Within PBEsol, Ag1 In2 Ni1 (Fm-3m) (remark: without LO-TO splitting) is found to have a highest zone-center phonon frequency of 142 cm-1. Within MACE-MPA-0 (machine-learned potential), HfTiC2 (P4/nmm) is found to have a formation energy of -0.89 eV/atom. Within PBEsol, TiAl (I41/amd) is found to have a volume of 16.0 Å³/atom. Within PET-OMAD-S (machine-learned potential), La1 Pd1 (Cmcm) (remark: doubtful: it relaxed to a cell whose proportions differ from the given one's by over 8%; without LO-TO splitting) is found to have a highest zone-center phonon frequency of 121 cm-1.